According to HSE06 hybrid DFT, Cu₄LaBa [P6/mmm] has a computed band gap of 0.00 eV.
According to DFT-LDA, Be₂Si₂PSb₃ [C2] has a computed band gap of 0.51 eV.
According to HSE06 hybrid DFT, MgCd3Te4 [I-42m] has a computed band gap of 1.94 eV.
At the r2SCAN meta-GGA level, Sn5S4Te [C2/m] (on the lattice of Pb5S4Te) (remark: doubtful: the gap is so narrow that the bands may be crossed or inverted) shows a computed band gap of 0.07 eV.
At the r2SCAN0 level, CuBa₄LiC₂O₁₀ [I4̄2m] shows a computed band gap of 3.86 eV.
According to HISS, WCoNiSi3 [Pmm2] has a computed band gap of 0.00 eV.
According to HSE06 hybrid DFT, MoN2F4 [P-1] (-1.6% uniaxial strain along [100]) has a computed band gap of 2.14 eV.
According to BLYP, niobium (Nb) has a computed band gap of 0.00 eV. Measurements on Nb (Im-3m) find a band gap of 0 eV (a metal, no gap).
According to HSE06 hybrid DFT, CoV₃Hf₂ [R3̄m] (+2% [112̄0] uniaxial strain, lateral dimensions fixed) has a computed band gap of 0.00 eV.
At the HSE06 hybrid DFT level, In₂GaBP₄ [Amm2] shows a computed band gap of 0.96 eV.
According to HSE06 hybrid DFT, HfCu2 [P6/mmm] (+0.75% biaxial strain in the (0001) plane) has a computed band gap of 0.00 eV.
According to BEEF-vdW, Sr2PdPtPb6 [Amm2] has a computed band gap of 0.00 eV.
According to DFT-LDA, K₂Rb₃I₅ [Immm] has a computed band gap of 2.88 eV.
At the PBEsol+D3(BJ) level, GaCl2Br [C2/m] (at 6 GPa) shows a computed band gap of 3.52 eV.
According to HSE06 hybrid DFT, GeO2 [Pna21] has a computed band gap of 5.61 eV. Experimentally, GeO2 (rutile, P42/mnm) has a band gap of 4.6 eV.
According to HISS+SOC, SnCuBa [P4/nmm] has a computed band gap of 0.00 eV.